crystal	symmetry	functional	remark	directionally averaged hole effective mass (harmonic mean) [m_0]
Ba2CdF6	P-3m1	PBEsol	doubtful	2.175